Simulation summary

According to ωB97X-D3(BJ), the gas-phase reaction of Pt(CH3)2(CO) with N2H4 giving the oxidative-addition product Pt(CH3)2(NH2)2(CO) has a cleaved N-N bond distance in the product of 2.70 angstrom, a MBO of the cleaved N–N bond in the product of 0.00, a Pt-N bond distance in the product (shorter new bond) of 1.98 angstrom, a MBO of the shorter newly formed Pt–N bond in the product of 0.90, a length of the longer newly formed Pt–N bond in the product of 1.99 angstrom and a Mayer BO of the longer new Pt-N bond in the product of 0.82. According to r2SCAN on HSE06 geometries, a H–O defect pair (H_{i}–O_{i}) in cubic Y2O3 (charge 0, spin 1/2, about C1 symmetry, nucleus: Y with 7 O at 2.25 to 2.36 Å, 2.25 Å from the atom with the most spin) (remark: this charge is never the stable one) has a Voronoi spin population of the atom of -0.007 electrons. According to DD-RSH-CAM, Sn substituting for As (Sn_{As}) in ordered AlSb0.75As0.25 (P-43m) (alloy with ordered site occupancies) (remark: unreliable, as a larger cell changes the relaxation energy greatly; this method missed its lab check on levels) has an E_rel (e⁻ capture at q = 0) of 0.16 eV and a mean phonon energy Eph for capture of an electron by the 0 charge state of 32 meV. At the rev-vdW-DF2 level, a 6-atom Nb cluster on bare α-Al2O3(0001) (unreacted with the surface) (remark: the same calculation in r2SCAN+rVV10 missed its lab check; the flat form isn't level) shows an E_upright/heaped − E_flat of -0.20 eV. According to RPBE on r2SCAN geometries, vacancy-mediated Pt diffusion in RuSi (Pm-3m) (on the Ru sublattice, in a pair with one Ru vacancy) (remark: not checked against measurements; may not be converged with the cell's size) has a binding energy of the solute–vacancy pair (positive values mean binding) of 0.36 eV. According to r2SCAN+rVV10, one Kr atom in amorphous-phase MgAl2O4 (at one cell's bottleneck, in a ring of 4 Al, 1 Mg and 5 O atoms, centred 1.98 Å from the nearest atom of the undisturbed glass, closest contact Kr to O 2.49 Å, at the transition state) (remark: a learned potential made the glass; bonds of the glass change; a lower path may be missing) has a krypton partial charge from Bader analysis of -0.09 e, a maximum displacement d_max of any glass atom of 2.06 angstrom, a glass deformation energy E_def of 3.39 eV and a residual strain energy E_strain after removing the gas of 1.78 eV. At the HSE06 on r2SCAN+rVV10 geometries level, a substrate-free ultrathin HfO2 film (polar orthorhombic Pmn21 parent phase, (010) orientation, 6 cation layers) (orientation given for a 3.4 × 5.1 × 3.8 Å bulk cell, each surface carrying 2 adsorbed H2O per 26 Å²) (remark: the same calculation in r2SCAN+rVV10 missed its lab check) shows a surface energy per unit area (mean of both faces, relative to the crystal and free H2O at 0 K) of 0.14 J/m² and an average adsorption energy E_ads per H2O molecule, referenced to the clean slab (negative if favourable) of -0.592 eV. According to r2SCAN molecular dynamics, one impact of a neutral 25 eV He atom on bare W(100) slab (target at 0 K, bombarded at normal incidence, line of incidence 1.86 and 1.91 Å from two W atoms in the top surface plane, depth zero at the highest host atom, negative on the vacuum side) (remark: one trajectory, not a mean) has a total kinetic energy of the slab atoms after 276.2 fs of 6.77 eV. According to r2SCAN+rVV10//rev-vdW-DF2, the reaction Si3H8* → SiH3SiHSiH3* + H* on Si-terminated MnP-type RhSi(011) (axes b < a < c) precovered with 4.4 PF3 per nm² (1.58 nm² cell) (remark: the same calculation in rev-vdW-DF2 missed its lab check on clean surfaces' barriers; it may split as it lands) has an activation energy from the adsorbed reactant of 0.28 eV. At the r2SCAN+rVV10//rev-vdW-DF2 level, the reaction Ru(CH2CHCHCH2)(PhEt)(g) + 26/3 O3(g) → Ru(s) + 12 CO2(g) + 6 H2(g) + 2 H2O(g) (PhEt: ethylbenzene) (remark: this method missed its lab check, putting depositions too far uphill) shows a ΔEel for the reaction of -66.94 eV, a reaction free energy at 200 °C with each gas at 1 bar of -73.94 eV, a reaction free energy at 300 °C with each gas at 1 bar of -75.26 eV and a reaction free energy at 400 °C with each gas at 1 bar of -76.58 eV. At the r²SCAN level, V_O–N complex near the a-Al2O3/a-InGaZnO4 interface (a-InGaZnO4 side of interface 2, d = 6.6 Å) (remark: one site in one model; shallow levels aren't counted; the defect moves or rebonds away from this site; includes a wider rearrangement of the stack; a more oxidized form may be more stable) shows a stable charge state q at EF = EV (amorphous InGaZnO4) of 5 e and a stable charge state at the CBM of amorphous InGaZnO4 of -1 e. At the HSE06 on r2SCAN+rVV10 geometries level, an NbOI2-type monolayer of TiOCl2 (in a form with no polar shift, on the polar form's lattice) (remark: not checked against measurements) shows an energy relative to the polar phase of 348.91 meV per 8-atom cell. At the PBEsol with a finer k-mesh on r2SCAN+rVV10 geometries level, a shorted metal-ferroelectric-metal structure of Pca2_1 Hf0.5Zr0.5O2(001) with O-terminated RuO2(100) as top and bottom electrodes (8 cation planes thick, ordered alloy, rutile RuO2 strained to fit the film, abrupt single-domain model, polarization counted from cubic fluorite, with 1 O added for each outermost cation at its top interface, at the bottom electrode) (remark: the same calculation in r2SCAN+rVV10 missed its lab check; carriers spilled into the film in r2SCAN+rVV10, so barriers and fields reflect a pinned band edge, not the interface; sensitive to spin; includes any change in the interface's bonding) shows a Φn(P away from electrode) − Φn(P toward electrode) of 1.39 eV. At the r2SCAN ΔSCF on r2SCAN+rVV10 geometries level, a C atom (in CH3; bonded to 3 H, and to Al of the surface) of reacted GaMe3 (split into C2H6Ga (on Al and F) and CH3 (on Al)) on AlN(0001) with 3/4 ML of F (1 ML = one per top-layer Al atom) (coverage = 1.00/nm2) (remark: not checked against measurements; the slab has an unscreened polarization field; other products may be lower) shows a C 1s core-level shift (CLS) referenced to C with 3 H and one Ga as bonded neighbors in the free TMGa molecule of -1.08 eV, a carbon 1s initial-state core-level shift relative to C bonded to 3 H and Ga in gaseous GaMe3 of 0.09 eV and a final-state effect on the carbon 1s binding-energy shift relative to carbon bonded to 3 H and Ga in gas-phase trimethylgallium of -1.17 eV. At the ωB97X-D3(BJ) level, the gas-phase reaction of RhCl3 with Cl2 giving the oxidative-addition product RhCl5 (remark: a ground state's spin is unsure; spin-contaminated) shows an entropy change from separated reactants to the transition state on the singlet potential energy surface at 298 K and 1 bar of -134.7 J/(mol K) and a ZPE contribution to ΔH‡ relative to the separated reactants on the singlet surface of 0.8 kJ/mol. At the r2SCAN+rVV10 level, Pca2₁ Hf0.5Zr0.5O2 with 6.25% Lu on cation sites, compensated by vacancies on 1.56% of O sites (film constrained in plane to the (001) net of the polar phase, biaxially strained by -2%, own lowest-energy orientation, alloy modeled by one Hf15Zr15Lu2O63 SQS) shows an ECN of Lu of 6.3, an average bond length of Lu of 2.215 angstrom, an ECN of Hf of 6.7, an average bond length of Hf of 2.128 angstrom, an ECN of Zr of 6.6 and an average bond length of Zr of 2.139 angstrom. At the r2SCAN+rVV10 level, the reaction Zr(NMe2)4 → Zr(NMe2)3* + NMe2* (dissociative adsorption) on bare m-ZrO2(-111) (1.33 nm² surface cell) (remark: other bonds change too; the saddle covers only a later part of the step) shows a TS bond length of the new Zr-O bond of 2.13 angstrom, a TS bond length of the new N-Zr bond of 2.33 angstrom and a saddle-point distance R(Zr···N) of the bond broken in the reaction of 2.84 angstrom. At the r²SCAN level, an H atom (neighbours Ga at 1.62 Å (which has 3 O), Zn at 1.81 Å (3 O); nearest O at 2.68 and 2.83 Å) at an O vacancy holding one H (charge 0; as H on metal; the missing O was bonded to 2 Ga and 1 Zn; nearest metals Zn at 1.8 Å, Ga at 2.0 Å, Ga at 2.8 Å, Ga at 3.7 Å and Ga at 4.0 Å) in amorphous InGaZnO4 of low density (5.24 g/cm³) (remark: not checked against measurements; a learned potential made the glass; this form is never the stable one in HSE06) shows an isotropic hyperfine constant A_iso of ¹H of 6.4 MHz, a smallest-magnitude principal value of the ¹H hyperfine tensor of 5.4 MHz, a principal hyperfine parameter Aii of ¹H (second largest in magnitude) of 5.6 MHz and a largest-magnitude principal value of the ¹H hyperfine tensor of 8.2 MHz. At the rev-vdW-DF2//r2SCAN+rVV10 level, the reaction O-AlMeCl* + H2O → O-AlCl(OH)* + CH4 (co-reactant's ligand exchange; following O-H* + AlMe2Cl → O-AlMeCl* + CH4; the grafted Al is bonded to one O and one OH of the surface) on hydroxylated (0001) slab of hexagonal La2O3 bearing 10.0 OH per square nanometer of surface (surface cell area 1.20 nm²) (remark: not checked against measurements) shows a reactant adsorption energy (negative if bound) of -0.79 eV, an energy change on going from the separated reactants to the separated products of -1.48 eV, a best-site reaction energy including product desorption, from separated reactants to separated products (best of the sites found) of -1.53 eV, a reaction energy ΔE, separated reactants → adsorbed products (before desorption) of -1.61 eV and an energy required to desorb the gaseous product of 0.13 eV. At the r²SCAN level, a Zn atom (bonded to 4 O; to 5 O without the defect; 2.12 Å from the defect) at an O vacancy (charge 0; the missing O was bonded to 2 Ga and 1 Zn; nearest metals Ga at 1.4 Å, Ga at 1.5 Å, Zn at 2.1 Å, Zn at 3.1 Å and Ga at 3.1 Å) in amorphous ternary oxide containing gallium and zinc in a mole ratio of 2 to 1 (remark: such values missed their lab check; a learned potential made the glass) shows a ⁶⁷Zn quadrupole coupling constant (C_Q) of -20.1 MHz and a quadrupolar asymmetry parameter ηQ of 0.83. According to HSE06-D3(BJ)//r2SCAN+rVV10, the reaction N-H* + FeCp2 → N-Fe(C5H5)* + CpH (first ligand exchange) on β-Si3N4(0001) with 6.0 NH2 and 6.0 NH per nm² (1.50 nm² cell) (remark: r2SCAN+rVV10 missed its lab check on barriers; a spin crossing wasn't calculated; its electronic state is in doubt) has an activation energy from the adsorbed state of 2.62 eV, a ΔE‡ measured from the infinitely separated reactants of 2.05 eV, a reverse reaction barrier relative to the adsorbed product state of 0.96 eV and a ΔE‡_overall, largest rise from any state to a subsequent one, desorption step included of 2.62 eV. According to ωB97M-V//ωB97X-D3(BJ), the exit-channel complex of the gas-phase GeH4 + Al(CH3)2Cl → GeH3Cl + AlH(CH3)2 ligand exchange (in the singlet electronic state) (remark: not checked against measurements) has an enthalpy relative to the separated reactants at 298 K of 68.5 kJ/mol. At the PBE0-D3(BJ)/SMD//B3LYP-D4 with 12 explicit outer waters level, the uptake of one C6H8O7 molecule by [MoO(OH)3(H2O)](aq) to produce [MoO(C6H5O7)(H2O)2](aq) with loss of 2 H2O (ligand, in any protonation state: citrate) (remark: not checked against measurements, and ωB97M-V/SMD's mean absolute error on binding constants is 2.5 log units) shows a decimal logarithm of the equilibrium constant K at 25 °C of 7.5. At the TASK on r2SCAN geometries level, heavily doped BP (F-43m) with 1.56% substitution of P by S ([S] = 6.7×10²⁰ cm⁻³) (without spin-orbit coupling, periodic arrangement of neutral dopant atoms, undoped bulk r2SCAN cell dimensions) (remark: not checked against measurements) shows a number of free electrons per dopant atom of 1. At the r2SCAN+rVV10 level, the reaction ZrH2* + F* + H2(g) → ZrH3* + HF(g) at a top Zr atom (originally bonded to 6 F; already out on the surface, 6.4 Å from its lattice site) on fluorinated monoclinic ZrO2(-111), with 18.0 F per nm² (in a rebuilt form of the surface, 1.33 nm² cell) (remark: not checked against measurements; includes a rearrangement of the surface; the surface has many rebuilt forms, and lower ones may exist; the surface is metastable, as it has a lower form) shows a reaction energy of the ligand's uptake of 1.79 eV. According to DD-r2SCAN, a Mg–F defect pair (Mg_{Si}–F_{i}) in 4H-SiC (at the h site of Si, total magnetic moment 1 μ_B for q = -2 and 0 μ_B for q = -3) (remark: one charge is never the lowest (negative U); the pair isn't bound at some charges; such barriers missed their lab check, and real ones can be far lower) has a classical electron capture barrier at charge -2 from the configuration coordinate diagram of 0.06 eV, a Marcus barrier for electron capture in charge state -2 of 0.10 eV and a nonradiative hole capture barrier in the Marcus approximation, charge state -3 before capture of 0.94 eV. According to r2SCAN + one-dimensional multiphonon theory with HSE06 coupling, a C–vacancy defect pair (C_{O}–V_{O}) in monoclinic Ga2O3 (at O sites with 3 Ga neighbors (average 1.91 Å) and 4 Ga neighbors (average 2.01 Å), spin moment 1 μB in the +1 charge state and 0 μB in the 0 charge state, with the +1 charge state in a metastable structure) (remark: one charge is never the lowest (negative U); other routes probably dominate; depends on where the coupling is taken; such values missed their lab check badly, and real capture can be far faster) has a direct NMP electron capture cross section, 300 K, charge state +1 of 6.8e-16 cm². At the r²SCAN level, BAs (F-43m) (under uniaxial compression along [110], all other stress components relaxed) (remark: not checked against measurements) shows an ideal strength in compression (first peak of true stress vs. strain) of 81.0 GPa, an engineering compressive strain at the ideal compressive strength of 18 % and a σ_ideal/E of 0.255. According to DLPNO-CCSD(T)/CBS//B3LYP-D4 plus ωB97M-V/SMD solvation, the aqueous oxidation of the Si-Si bond of SiH2(SiH3)-SiH3 (a cluster model of silicon) by H2O2 with H3O⁺ (3 further explicit waters, etchant at 1 mol/L, its parts already together, one-step oxidation) (remark: this method missed its lab check; the change with temperature is unreliable; another saddle is lower in this method) has a common logarithm of the transition-state theory (TST) rate per bond per second with 1 molar pre-associated etchant at 80 °C of -8.1. According to RPBE//rev-vdW-DF2, the reaction TiCpCl3* → TiCl3* + (Cp)* on Al-terminated γ-TiAl(110) precovered with 7.3 CH3 per nm² (1.37 nm² surface supercell) (remark: the saddle has no imaginary mode on a rigid slab; the surface itself rearranges; may include the slab's own magnetism; the program warned about an electronic state; counts from the reactant's rearranged layer; a lower path may have been missed; DFT didn't follow the whole path) has an apparent activation energy relative to the gas-phase reactant of 2.42 eV. According to transition-state theory with Eckart tunneling on PBE0-D3(BJ)//ωB97X-D3(BJ) (ωB97X-V for some structures), the gas-phase reaction MoO2(acac)2 + cyclo[NHSiH2NHSiH2] → MoO2(cyclo[NSiH2NHSiH2])(acac) + Hacac (second reactant: a molecular model of a silazane ring of two Si; surface modeled: silicon nitride; Hacac: acetylacetone (enol), acac: acetylacetonate) (remark: not checked against measurements; a structure keeps a stray imaginary mode) has a log10 of the high-pressure-limit rate constant (cm³ molecule⁻¹ s⁻¹) at 100 °C of -15.6, a log10 of the high-pressure-limit rate constant (cm³ molecule⁻¹ s⁻¹) at 200 °C of -15.7, a log10 of the high-pressure-limit rate constant (cm³ molecule⁻¹ s⁻¹) at 300 °C of -15.6 and a log10 of the high-pressure-limit rate constant (cm³ molecule⁻¹ s⁻¹) at 400 °C of -15.6. According to transition-state theory with Eckart tunneling on ωB97M-V//ωB97X-D3(BJ), the gas-phase protolysis Ti(N(CH3)2)3Cp + HCOOH → Ti(N(CH3)2)2(HCOO)Cp + HN(CH3)2 (remark: this method missed its lab check on rates; a lower saddle may exist; overstated, as the saddle lies below the reactants) has a log10 of the high-pressure-limit rate constant (cm³ molecule⁻¹ s⁻¹) at 100 °C of -9.8, a log10 of the high-pressure-limit rate constant (cm³ molecule⁻¹ s⁻¹) at 200 °C of -10.9, a log10 of the high-pressure-limit rate constant (cm³ molecule⁻¹ s⁻¹) at 300 °C of -11.9 and a log10 of the high-pressure-limit rate constant (cm³ molecule⁻¹ s⁻¹) at 400 °C of -12.5.